First-principles data

MgZnIn in P-62m was studied in DFT-PBEsol, where its enthalpy of formation equals -0.06 eV/atom.
Within r2SCAN+rVV10, CdZn3Se3Te in Pmm2 (remark: doubtful: it includes the strain energy of another functional's geometry) is found to have an enthalpy of formation of -0.70 eV/atom.
Within vdW-DF3-opt1, Ti2Zn2Sn in Cmmm is found to have an enthalpy of formation of -0.27 eV/atom.
AgScGeO4 in I-4 was studied in DFT (LDA) (remark: doubtful: it includes the strain energy of another functional's geometry), where its enthalpy of formation equals -2.10 eV/atom.
TaCuGa2 in P4/mmm was studied in DFT-PBEsol, where its enthalpy of formation equals -0.21 eV/atom.
Within PBEsol+D3, PbZn3S2Se2 in Cmm2 is found to have an enthalpy of formation of -0.58 eV/atom.
Ba2SrH3O3Br3 in R3 was studied in MACE-MPA-0 (machine-learned potential), where its enthalpy of formation equals -2.16 eV/atom.
Ba4N2FI in R-3m was studied in DFT-PBEsol, where its enthalpy of formation equals -1.50 eV/atom.
Cu6In2N in Fm-3m was studied in DFT-HSE06 (remark: doubtful: it includes the strain energy of another functional's geometry), where its enthalpy of formation equals 0.21 eV/atom.
Within DFT-PBEsol, Zr3MoSi2 in Cmmm is found to have an enthalpy of formation of -0.56 eV/atom.
InGaAl2B2Sb6 in Cm was studied in vdW-DF3-opt2 (remark: doubtful: it includes the strain energy of another functional's geometry), where its enthalpy of formation equals 0.22 eV/atom.
InSnTe in R-3m was studied in rVV10, where its enthalpy of formation equals -0.18 eV/atom.